Relaxed structures from a DFT study of Cu(P(CH3)3) adsorbed on Al-terminated θ-CuAl2(001) precovered with 8.2 O per nm²

They can include metastable forms and reference structures, such as a clean host or a free molecule. Learned potentials proposed many of the starting structures, and made any amorphous part.

A slab (Al80C3Cu31H9O15P), relaxed in rev-vdW-DF2 with the first 60 atoms held:
139
Lattice="13.5152 0 0 0 13.5152 0 0 0 25" pbc="T T F"
Al 2.275 0.068 6
Al 5.474 0.428 6
Al 13.447 2.275 6
Al 3.131 2.635 6
Al 7.681 2.771 6
Al 10.88 3.131 6
Al 5.338 4.978 6
Al 8.537 5.338 6
Al 13.087 5.474 6
Al 2.771 5.834 6
Al 10.744 7.681 6
Al 0.428 8.041 6
Al 4.978 8.177 6
Al 8.177 8.537 6
Al 2.635 10.384 6
Al 5.834 10.744 6
Al 10.384 10.88 6
Al 0.068 11.24 6
Al 8.041 13.087 6
Al 11.24 13.447 6
Cu 0 0 7.218
Cu 9.461 1.352 7.218
Cu 5.406 2.703 7.218
Cu 1.352 4.055 7.218
Cu 10.812 5.406 7.218
Cu 6.758 6.758 7.218
Cu 2.703 8.109 7.218
Cu 12.164 9.461 7.218
Cu 8.109 10.812 7.218
Cu 4.055 12.164 7.218
Al 3.987 0.924 8.435
Al 7.186 1.284 8.435
Al 11.736 1.419 8.435
Al 1.419 1.779 8.435
Al 9.393 3.627 8.435
Al 12.591 3.987 8.435
Al 3.627 4.122 8.435
Al 6.826 4.482 8.435
Al 1.284 6.33 8.435
Al 4.482 6.69 8.435
Al 9.033 6.826 8.435
Al 12.232 7.186 8.435
Al 6.69 9.033 8.435
Al 9.889 9.393 8.435
Al 0.924 9.529 8.435
Al 4.122 9.889 8.435
Al 12.096 11.736 8.435
Al 1.779 12.096 8.435
Al 6.33 12.232 8.435
Al 9.529 12.591 8.435
Cu 0 0 9.653
Cu 9.461 1.352 9.653
Cu 5.406 2.703 9.653
Cu 1.352 4.055 9.653
Cu 10.812 5.406 9.653
Cu 6.758 6.758 9.653
Cu 2.703 8.109 9.653
Cu 12.164 9.461 9.653
Cu 8.109 10.812 9.653
Cu 4.055 12.164 9.653
Al 2.27 0.053 10.75
Al 5.445 0.406 10.811
Al 3.17 2.597 10.769
Al 8.526 5.404 10.824
Al 2.868 5.791 10.822
Al 10.676 7.682 10.766
Al 0.405 7.883 10.785
Al 5.021 8.359 10.756
Al 8.148 8.56 10.764
Al 2.544 10.406 10.809
Al 10.394 10.816 10.799
Al 13.485 11.203 10.844
Al 0.05 2.255 10.908
Al 7.727 2.74 10.915
Al 11.162 13.455 10.929
Al 10.814 3.146 10.971
Al 5.511 4.961 10.97
Al 13.066 5.229 10.964
Al 5.875 11.001 10.997
Al 8.116 13.122 10.961
Cu 5.477 2.613 12.023
Cu 2.761 8.121 12.026
Cu 8.196 10.815 12.028
Cu 1.6 3.991 12.129
Cu 10.734 5.462 12.106
Cu 6.661 6.979 12.111
Cu 12.177 9.22 12.136
Cu 13.29 13.403 12.099
Cu 9.521 1.369 12.237
Cu 3.843 12.137 12.18
Al 12.309 7.007 13.076
Al 8.805 6.564 13.333
Al 0.924 9.263 13.32
Al 10.015 9.707 13.329
Al 4.397 9.867 13.269
Al 4.39 0.771 13.365
Al 3.703 3.541 13.428
Al 4.632 6.438 13.419
Al 7.303 8.994 13.41
Al 12.458 11.302 13.371
Al 1.776 12.239 13.382
Al 1.505 6.014 13.546
Al 1.274 1.973 13.611
O 0.951 0.237 13.787
Al 7.517 0.955 13.812
Al 9.171 3.469 13.769
Al 6.541 4.01 13.78
Al 12.322 4.292 13.751
Al 6.792 11.867 13.772
O 5.929 0.021 14.075
Al 11.511 1.779 14.148
O 8.13 4.987 14.06
O 8.966 8.315 14.074
O 0.661 10.953 14.09
O 3.107 1.938 14.17
O 13.134 2.652 14.169
O 13.247 5.837 14.217
O 6.057 10.17 14.219
O 10.782 11.242 14.171
Al 9.976 12.875 14.152
O 4.896 4.742 14.271
Cu 2.877 7.974 14.326
O 7.612 2.623 14.492
O 10.809 3.447 14.533
O 8.228 12.86 14.525
O 11.067 0.384 15.03
P 2.952 8.35 16.485
H 1.797 10.484 16.637
H 3.567 10.694 16.594
H 5.348 8.435 16.829
C 2.75 10.092 17.02
H 4.708 6.795 17.112
H 0.689 7.762 17.139
H 1.801 6.388 17.329
C 4.527 7.865 17.288
C 1.691 7.47 17.483
H 2.773 10.176 18.117
H 4.502 8.062 18.37
H 1.796 7.703 18.554

A slab (Al80C3Cu31H9O15P), relaxed in rev-vdW-DF2 with the first 60 atoms held:
139
Lattice="13.5152 0 0 0 13.5152 0 0 0 25" pbc="T T F"
Al 2.275 0.068 6
Al 5.474 0.428 6
Al 13.447 2.275 6
Al 3.131 2.635 6
Al 7.681 2.771 6
Al 10.88 3.131 6
Al 5.338 4.978 6
Al 8.537 5.338 6
Al 13.087 5.474 6
Al 2.771 5.834 6
Al 10.744 7.681 6
Al 0.428 8.041 6
Al 4.978 8.177 6
Al 8.177 8.537 6
Al 2.635 10.384 6
Al 5.834 10.744 6
Al 10.384 10.88 6
Al 0.068 11.24 6
Al 8.041 13.087 6
Al 11.24 13.447 6
Cu 0 0 7.218
Cu 9.461 1.352 7.218
Cu 5.406 2.703 7.218
Cu 1.352 4.055 7.218
Cu 10.812 5.406 7.218
Cu 6.758 6.758 7.218
Cu 2.703 8.109 7.218
Cu 12.164 9.461 7.218
Cu 8.109 10.812 7.218
Cu 4.055 12.164 7.218
Al 3.987 0.924 8.435
Al 7.186 1.284 8.435
Al 11.736 1.419 8.435
Al 1.419 1.779 8.435
Al 9.393 3.627 8.435
Al 12.591 3.987 8.435
Al 3.627 4.122 8.435
Al 6.826 4.482 8.435
Al 1.284 6.33 8.435
Al 4.482 6.69 8.435
Al 9.033 6.826 8.435
Al 12.232 7.186 8.435
Al 6.69 9.033 8.435
Al 9.889 9.393 8.435
Al 0.924 9.529 8.435
Al 4.122 9.889 8.435
Al 12.096 11.736 8.435
Al 1.779 12.096 8.435
Al 6.33 12.232 8.435
Al 9.529 12.591 8.435
Cu 0 0 9.653
Cu 9.461 1.352 9.653
Cu 5.406 2.703 9.653
Cu 1.352 4.055 9.653
Cu 10.812 5.406 9.653
Cu 6.758 6.758 9.653
Cu 2.703 8.109 9.653
Cu 12.164 9.461 9.653
Cu 8.109 10.812 9.653
Cu 4.055 12.164 9.653
Al 2.27 0.054 10.75
Al 5.445 0.406 10.811
Al 3.17 2.598 10.77
Al 8.526 5.403 10.824
Al 2.866 5.793 10.825
Al 10.676 7.681 10.766
Al 0.407 7.884 10.786
Al 5.022 8.36 10.755
Al 8.149 8.559 10.764
Al 2.543 10.407 10.808
Al 10.394 10.816 10.799
Al 13.484 11.203 10.844
Al 0.051 2.256 10.908
Al 7.727 2.74 10.915
Al 11.162 13.455 10.928
Al 10.815 3.146 10.971
Al 5.51 4.96 10.969
Al 13.066 5.23 10.964
Al 5.876 11.002 10.996
Al 8.116 13.122 10.961
Cu 5.477 2.613 12.023
Cu 2.763 8.125 12.027
Cu 8.197 10.815 12.028
Cu 1.6 3.993 12.131
Cu 10.734 5.462 12.106
Cu 6.661 6.978 12.111
Cu 12.177 9.219 12.136
Cu 13.289 13.403 12.099
Cu 9.521 1.368 12.237
Cu 3.843 12.138 12.179
Al 12.309 7.006 13.078
Al 8.805 6.563 13.333
Al 0.924 9.258 13.326
Al 10.015 9.706 13.329
Al 4.398 9.867 13.26
Al 4.39 0.771 13.364
Al 3.703 3.539 13.429
Al 4.631 6.434 13.414
Al 7.303 8.994 13.408
Al 12.458 11.3 13.371
Al 1.776 12.236 13.381
Al 1.274 1.972 13.611
Al 1.506 6.014 13.555
O 0.951 0.235 13.786
Al 7.517 0.954 13.812
Al 9.171 3.468 13.77
Al 6.541 4.008 13.78
Al 12.321 4.29 13.751
Al 6.792 11.866 13.771
O 5.929 0.019 14.075
Al 11.511 1.778 14.148
O 8.13 4.985 14.06
O 8.966 8.314 14.074
O 0.661 10.951 14.089
O 3.106 1.937 14.17
O 13.134 2.65 14.168
O 13.246 5.835 14.219
O 6.056 10.168 14.218
O 10.782 11.241 14.171
Al 9.976 12.874 14.152
O 4.897 4.74 14.27
Cu 2.882 7.974 14.328
O 7.612 2.622 14.492
O 10.809 3.445 14.534
O 8.228 12.859 14.525
O 11.066 0.382 15.03
P 3.024 8.38 16.478
H 3.512 10.756 16.541
H 5.422 8.608 16.719
H 1.761 10.452 16.656
H 4.891 6.937 17.05
C 2.747 10.115 17.005
H 0.829 7.671 17.233
C 4.657 7.998 17.219
H 2.028 6.367 17.392
C 1.859 7.443 17.538
H 2.808 10.212 18.099
H 4.665 8.209 18.299
H 1.994 7.695 18.601

A slab (Al80C3Cu31H9O15P), relaxed in rev-vdW-DF2 with the first 60 atoms held:
139
Lattice="13.5152 0 0 0 13.5152 0 0 0 25" pbc="T T F"
Al 2.275 0.068 6
Al 5.474 0.428 6
Al 13.447 2.275 6
Al 3.131 2.635 6
Al 7.681 2.771 6
Al 10.88 3.131 6
Al 5.338 4.978 6
Al 8.537 5.338 6
Al 13.087 5.474 6
Al 2.771 5.834 6
Al 10.744 7.681 6
Al 0.428 8.041 6
Al 4.978 8.177 6
Al 8.177 8.537 6
Al 2.635 10.384 6
Al 5.834 10.744 6
Al 10.384 10.88 6
Al 0.068 11.24 6
Al 8.041 13.087 6
Al 11.24 13.447 6
Cu 0 0 7.218
Cu 9.461 1.352 7.218
Cu 5.406 2.703 7.218
Cu 1.352 4.055 7.218
Cu 10.812 5.406 7.218
Cu 6.758 6.758 7.218
Cu 2.703 8.109 7.218
Cu 12.164 9.461 7.218
Cu 8.109 10.812 7.218
Cu 4.055 12.164 7.218
Al 3.987 0.924 8.435
Al 7.186 1.284 8.435
Al 11.736 1.419 8.435
Al 1.419 1.779 8.435
Al 9.393 3.627 8.435
Al 12.591 3.987 8.435
Al 3.627 4.122 8.435
Al 6.826 4.482 8.435
Al 1.284 6.33 8.435
Al 4.482 6.69 8.435
Al 9.033 6.826 8.435
Al 12.232 7.186 8.435
Al 6.69 9.033 8.435
Al 9.889 9.393 8.435
Al 0.924 9.529 8.435
Al 4.122 9.889 8.435
Al 12.096 11.736 8.435
Al 1.779 12.096 8.435
Al 6.33 12.232 8.435
Al 9.529 12.591 8.435
Cu 0 0 9.653
Cu 9.461 1.352 9.653
Cu 5.406 2.703 9.653
Cu 1.352 4.055 9.653
Cu 10.812 5.406 9.653
Cu 6.758 6.758 9.653
Cu 2.703 8.109 9.653
Cu 12.164 9.461 9.653
Cu 8.109 10.812 9.653
Cu 4.055 12.164 9.653
Al 8.195 8.513 10.734
Al 2.257 0.126 10.788
Al 5.442 0.411 10.82
Al 0.017 2.259 10.848
Al 3.146 2.658 10.772
Al 8.51 5.361 10.807
Al 2.928 5.796 10.789
Al 10.743 7.647 10.772
Al 0.403 7.948 10.815
Al 5.037 8.358 10.802
Al 2.551 10.4 10.774
Al 13.487 11.232 10.819
Al 7.68 2.715 10.938
Al 10.869 3.101 10.906
Al 10.424 10.81 10.852
Al 8.103 13.149 10.899
Al 5.567 4.939 11.006
Al 13.064 5.316 10.966
Al 5.851 11.004 11.007
Al 11.232 0.025 11.067
Cu 5.388 2.587 12.048
Cu 10.71 5.352 12.017
Cu 2.749 8.128 12.031
Cu 8.139 10.88 11.997
Cu 1.505 4.127 12.118
Cu 12.135 9.241 12.133
Cu 3.845 12.147 12.139
Cu 9.45 1.414 12.211
Cu 6.719 6.979 12.175
Cu 13.505 13.501 12.17
Al 1.65 12.028 13.124
Al 4.145 0.788 13.318
Al 4.464 6.396 13.265
Al 4.032 9.942 13.313
Al 12.41 11.422 13.347
Al 1.018 1.993 13.382
Al 3.52 3.51 13.409
Al 8.872 6.455 13.354
Al 11.663 7.114 13.414
Al 6.877 9.029 13.395
Al 0.744 9.162 13.441
Al 1.046 6.148 13.469
Al 10.104 9.552 13.596
Al 7.218 1.01 13.69
Al 6.362 11.96 13.678
Al 8.996 3.367 13.841
Al 6.407 4.057 13.771
Al 12.072 4.295 13.783
O 8.374 9.898 13.795
Al 11.33 1.738 14.099
O 2.802 1.869 14.078
O 12.947 2.649 14.129
O 8.061 4.942 14.075
O 0.559 10.896 14.107
Al 9.767 12.824 14.079
O 5.641 0.1 14.153
O 4.715 4.735 14.228
O 10.062 7.733 14.153
O 5.7 10.255 14.157
O 10.738 11.258 14.155
O 7.966 12.848 14.249
O 12.842 5.917 14.282
Cu 2.692 7.885 14.322
O 7.405 2.611 14.508
O 10.627 3.395 14.587
O 10.792 0.375 14.992
P 2.987 7.845 16.493
H 5.385 7.535 16.675
H 4.953 9.259 16.735
H 3.355 5.471 16.801
H 1.646 5.905 17.066
C 4.67 8.259 17.092
H 2.071 10.001 17.138
C 2.684 6.209 17.262
H 0.863 8.705 17.284
C 1.914 8.966 17.47
H 4.719 8.227 18.191
H 2.858 6.24 18.349
H 2.127 8.886 18.546

A slab (Al80C3Cu31H9O15P), relaxed in rev-vdW-DF2 with the first 60 atoms held:
139
Lattice="13.5152 0 0 0 13.5152 0 0 0 25" pbc="T T F"
Al 2.275 0.068 6
Al 5.474 0.428 6
Al 13.447 2.275 6
Al 3.131 2.635 6
Al 7.681 2.771 6
Al 10.88 3.131 6
Al 5.338 4.978 6
Al 8.537 5.338 6
Al 13.087 5.474 6
Al 2.771 5.834 6
Al 10.744 7.681 6
Al 0.428 8.041 6
Al 4.978 8.177 6
Al 8.177 8.537 6
Al 2.635 10.384 6
Al 5.834 10.744 6
Al 10.384 10.88 6
Al 0.068 11.24 6
Al 8.041 13.087 6
Al 11.24 13.447 6
Cu 0 0 7.218
Cu 9.461 1.352 7.218
Cu 5.406 2.703 7.218
Cu 1.352 4.055 7.218
Cu 10.812 5.406 7.218
Cu 6.758 6.758 7.218
Cu 2.703 8.109 7.218
Cu 12.164 9.461 7.218
Cu 8.109 10.812 7.218
Cu 4.055 12.164 7.218
Al 3.987 0.924 8.435
Al 7.186 1.284 8.435
Al 11.736 1.419 8.435
Al 1.419 1.779 8.435
Al 9.393 3.627 8.435
Al 12.591 3.987 8.435
Al 3.627 4.122 8.435
Al 6.826 4.482 8.435
Al 1.284 6.33 8.435
Al 4.482 6.69 8.435
Al 9.033 6.826 8.435
Al 12.232 7.186 8.435
Al 6.69 9.033 8.435
Al 9.889 9.393 8.435
Al 0.924 9.529 8.435
Al 4.122 9.889 8.435
Al 12.096 11.736 8.435
Al 1.779 12.096 8.435
Al 6.33 12.232 8.435
Al 9.529 12.591 8.435
Cu 0 0 9.653
Cu 9.461 1.352 9.653
Cu 5.406 2.703 9.653
Cu 1.352 4.055 9.653
Cu 10.812 5.406 9.653
Cu 6.758 6.758 9.653
Cu 2.703 8.109 9.653
Cu 12.164 9.461 9.653
Cu 8.109 10.812 9.653
Cu 4.055 12.164 9.653
Al 8.195 8.513 10.734
Al 2.257 0.126 10.789
Al 5.442 0.411 10.82
Al 0.017 2.258 10.848
Al 3.145 2.658 10.773
Al 8.51 5.361 10.807
Al 2.927 5.796 10.788
Al 10.743 7.647 10.773
Al 0.403 7.948 10.815
Al 5.037 8.358 10.803
Al 2.551 10.4 10.773
Al 13.487 11.232 10.819
Al 7.679 2.715 10.939
Al 10.869 3.101 10.906
Al 10.425 10.811 10.852
Al 8.103 13.149 10.899
Al 5.567 4.939 11.005
Al 13.065 5.316 10.967
Al 5.852 11.004 11.007
Al 11.232 0.025 11.067
Cu 5.388 2.587 12.047
Cu 10.711 5.352 12.017
Cu 2.748 8.13 12.03
Cu 8.14 10.88 11.997
Cu 1.505 4.127 12.119
Cu 12.135 9.24 12.133
Cu 3.845 12.147 12.139
Cu 9.45 1.413 12.212
Cu 6.719 6.978 12.175
Cu 13.505 13.5 12.171
Al 1.65 12.026 13.123
Al 4.145 0.788 13.318
Al 4.462 6.394 13.263
Al 4.034 9.941 13.309
Al 12.41 11.42 13.347
Al 1.018 1.993 13.382
Al 3.52 3.509 13.41
Al 8.872 6.454 13.354
Al 11.665 7.112 13.415
Al 6.879 9.028 13.393
Al 0.743 9.159 13.443
Al 1.049 6.145 13.476
Al 10.105 9.551 13.597
Al 7.218 1.009 13.691
Al 6.362 11.96 13.678
Al 8.996 3.366 13.842
Al 6.406 4.056 13.771
Al 12.072 4.294 13.784
O 8.376 9.897 13.794
Al 11.33 1.738 14.099
O 2.802 1.868 14.078
O 12.946 2.647 14.129
O 8.061 4.942 14.075
O 0.56 10.893 14.106
Al 9.767 12.822 14.079
O 5.641 0.1 14.153
O 4.715 4.734 14.228
O 10.063 7.732 14.153
O 5.702 10.253 14.158
O 10.739 11.257 14.156
O 7.966 12.847 14.249
O 12.842 5.915 14.284
Cu 2.694 7.886 14.322
O 7.405 2.61 14.508
O 10.627 3.394 14.588
O 10.791 0.374 14.992
P 3.013 7.879 16.489
H 5.373 7.343 16.645
H 5.107 9.104 16.666
H 3.158 5.493 16.872
H 1.499 6.094 17.131
C 4.738 8.143 17.052
H 2.344 10.135 17.087
C 2.562 6.305 17.312
H 1 8.986 17.272
C 2.076 9.132 17.445
H 4.803 8.135 18.151
H 2.748 6.352 18.396
H 2.289 9.055 18.522

A slab (Al80Cu30O15), relaxed in rev-vdW-DF2 with the first 60 atoms held:
125
Lattice="13.5152 0 0 0 13.5152 0 0 0 25" pbc="T T F"
Al 2.275 0.068 6
Al 5.474 0.428 6
Al 13.447 2.275 6
Al 3.131 2.635 6
Al 7.681 2.771 6
Al 10.88 3.131 6
Al 5.338 4.978 6
Al 8.537 5.338 6
Al 13.087 5.474 6
Al 2.771 5.834 6
Al 10.744 7.681 6
Al 0.428 8.041 6
Al 4.978 8.177 6
Al 8.177 8.537 6
Al 2.635 10.384 6
Al 5.834 10.744 6
Al 10.384 10.88 6
Al 0.068 11.24 6
Al 8.041 13.087 6
Al 11.24 13.447 6
Cu 0 0 7.218
Cu 9.461 1.352 7.218
Cu 5.406 2.703 7.218
Cu 1.352 4.055 7.218
Cu 10.812 5.406 7.218
Cu 6.758 6.758 7.218
Cu 2.703 8.109 7.218
Cu 12.164 9.461 7.218
Cu 8.109 10.812 7.218
Cu 4.055 12.164 7.218
Al 3.987 0.924 8.435
Al 7.186 1.284 8.435
Al 11.736 1.419 8.435
Al 1.419 1.779 8.435
Al 9.393 3.627 8.435
Al 12.591 3.987 8.435
Al 3.627 4.122 8.435
Al 6.826 4.482 8.435
Al 1.284 6.33 8.435
Al 4.482 6.69 8.435
Al 9.033 6.826 8.435
Al 12.232 7.186 8.435
Al 6.69 9.033 8.435
Al 9.889 9.393 8.435
Al 0.924 9.529 8.435
Al 4.122 9.889 8.435
Al 12.096 11.736 8.435
Al 1.779 12.096 8.435
Al 6.33 12.232 8.435
Al 9.529 12.591 8.435
Cu 0 0 9.653
Cu 9.461 1.352 9.653
Cu 5.406 2.703 9.653
Cu 1.352 4.055 9.653
Cu 10.812 5.406 9.653
Cu 6.758 6.758 9.653
Cu 2.703 8.109 9.653
Cu 12.164 9.461 9.653
Cu 8.109 10.812 9.653
Cu 4.055 12.164 9.653
Al 2.253 0.066 10.743
Al 10.672 7.689 10.734
Al 5.444 0.408 10.807
Al 3.172 2.595 10.753
Al 8.524 5.399 10.817
Al 2.956 5.776 10.799
Al 0.386 7.807 10.794
Al 4.998 8.358 10.796
Al 8.158 8.579 10.754
Al 2.549 10.38 10.828
Al 10.398 10.826 10.792
Al 13.504 11.217 10.831
Al 0.02 2.256 10.889
Al 7.733 2.737 10.903
Al 5.568 4.923 10.929
Al 5.89 10.991 10.944
Al 11.154 13.46 10.933
Al 10.818 3.143 10.96
Al 13.029 5.195 10.977
Al 8.112 13.135 10.956
Cu 5.49 2.605 12.025
Cu 8.208 10.847 12.027
Cu 1.584 3.968 12.091
Cu 10.695 5.459 12.098
Cu 6.72 6.995 12.075
Cu 12.155 9.271 12.11
Cu 13.279 13.442 12.098
Cu 9.517 1.392 12.24
Cu 3.832 12.195 12.151
Cu 2.836 8.025 12.419
Al 0.966 9.486 13.013
Al 1.296 6.132 13.134
Al 4.611 6.389 13.11
Al 12.151 7.085 13.076
Al 4.464 9.95 13.088
Al 8.806 6.597 13.337
Al 10.022 9.749 13.34
Al 4.385 0.789 13.374
Al 3.686 3.543 13.378
Al 7.316 9.019 13.39
Al 12.459 11.362 13.366
Al 1.794 12.336 13.403
Al 1.263 2.034 13.628
Al 12.321 4.365 13.743
O 0.92 0.304 13.795
Al 7.505 0.994 13.814
Al 9.149 3.516 13.77
Al 6.511 4.078 13.756
Al 6.803 11.896 13.766
O 0.694 11.011 14.045
O 5.927 0.041 14.07
O 8.108 5.033 14.064
O 13.217 5.972 14.144
O 8.975 8.35 14.068
Al 11.512 1.848 14.171
O 3.104 1.962 14.166
O 13.129 2.73 14.185
O 4.816 4.827 14.17
O 6.033 10.184 14.156
O 10.785 11.289 14.167
Al 9.979 12.926 14.153
O 7.583 2.673 14.47
O 10.796 3.51 14.522
O 8.23 12.903 14.521
O 11.068 0.439 15.025
